a-Si₃N₄ surface bearing 4.3 NH₂ groups and 4.3 NH groups per nm², reaction N-H* + SiMe3(NEt2) → N-SiMe3* + HNEt2 (SiMe3(NEt2) = (diethylamino)trimethylsilane), 1.16 nm² of surface per supercell; r²SCAN+rVV10 (remark: one patch of a glass that a learned potential made; the slab has a lower form); dTS(H–N) of the bond formed in the reaction: 1.05 Å; dTS(Si–N) of the bond formed in the reaction: 2.27 Å; dTS(N–H) of the bond cleaved in the reaction: 1.76 Å; dTS(Si–N) of the bond cleaved in the reaction: 1.93 Å; lower limit of the transition-state imaginary frequency: 91 cm-1; zero-point energy correction to the transition-state energy relative to the separated reactants: 0.10 eV
non-crystalline SiO₂ with 4.1 surface OH per nm², reaction O-H* + Hf(NEtMe)4 → O-Hf(NEtMe)3* + HNEtMe (first ligand exchange), slab model with a 1.45 nm² lateral cell; r²SCAN+rVV10 (remark: one patch of a glass that a learned potential made); transition-state interatomic distance of the H–N bond made in the reaction: 1.19 Å; transition-state interatomic distance of the Hf–O bond made in the reaction: 3.30 Å; TS bond length of the O–H bond that is cleaved: 1.30 Å; TS bond length of the Hf–N bond that is cleaved: 2.17 Å; lower bound on the TS imaginary frequency: 121 cm-1